DFT results

* MgRhIn2 (Cmcm), (001) surface, 4.2 Å film: DFT (LDA) calculated electronic band gap 0.00 eV
* HgFr2F2Cl2 (I4/mmm, tetragonal): HISS calculated electronic band gap 4.39 eV
* Co7Pt (Fm-3m): DFT-PBEsol calculated electronic band gap 0.00 eV
* GaKTe2 (I-42d, tetragonal): hybrid DFT (HSE06) calculated electronic band gap 2.13 eV
* BiIn4 (C2/m, monoclinic), (010) surface, 4.7 Å film: rMS-RPBEl calculated electronic band gap 0.00 eV
* Ca2BN2F (Pnma, orthorhombic), (001) surface, 9.9 Å film: hybrid DFT (HSE06) calculated electronic band gap 3.55 eV
* BiAlS2 (R-3m, rhombohedral), (11-20) surface, 10.5 Å film: hybrid DFT (HSE06) calculated electronic band gap 0.71 eV
* iridium diboride (Pmmn, orthorhombic), (001) surface, 8.0 Å film: hybrid DFT (HSE06) calculated electronic band gap 0.00 eV
* NiPt3O8 (R-3m, rhombohedral), two-dimensional structure, 1 layer: HISS calculated electronic band gap 2.86 eV
* Nb2CaSrO6 (I-42m, tetragonal), (100) surface, 11.2 Å film: HSE12s calculated electronic band gap 0.00 eV
* TiPdSi (Pnma), (010) surface, 7.5 Å film: hybrid DFT (HSE06) calculated electronic band gap 0.00 eV
* Au3Ba6SbAs2 (Immm, orthorhombic): hybrid DFT (HSE06) calculated electronic band gap 0.90 eV
* BiYO4 (C2/c, monoclinic), (010) surface, 5.5 Å film: vdW-DF-C09 calculated electronic band gap 1.36 eV
* LiSrP (Pnma): hybrid DFT (HSE06) calculated electronic band gap 1.87 eV
* Al5Ni2PtCo2, slab model of the (101) surface, about 8 Å thick (on the ordered crystal's own axes), with Si for the outermost Al: HSEsol calculated electronic band gap 0.00 eV
* Hg2Zn3Se3Te2 (Cm), (010) surface, 4.2 Å film: hybrid DFT (HSE06) calculated electronic band gap 2.57 eV
* WV3Ti2 (R-3m, rhombohedral): hybrid DFT (HSE06) calculated electronic band gap 0.00 eV
* NiAsO4 (I41md, tetragonal): DFT (LDA) calculated electronic band gap 0.00 eV
* Li6AsPS2Se6 (Cm, monoclinic): hybrid DFT (HSE06) calculated electronic band gap 2.61 eV
* Sn6CuAu2Ni3 (P-31m, trigonal), (11-20) surface, 10.6 Å film: DFT (r2SCAN) calculated electronic band gap 0.00 eV
* Sc4BBrCl4 (C2/m, monoclinic), (010) surface, 7.1 Å film: HSEsol (remark: doubtful) calculated electronic band gap 0.28 eV
* Al3PdNi4 (P4/mmm, tetragonal): DFT (r2SCAN) calculated electronic band gap 0.00 eV
* CuCoSr2P2 (P-6m2, hexagonal), (11-20) surface, 3.9 Å film: hybrid DFT (HSE06) calculated electronic band gap 1.64 eV
* InPt2Ca2 (C2/c, monoclinic), (010) surface, 11.3 Å film: r2SCAN+SOC calculated electronic band gap 0.00 eV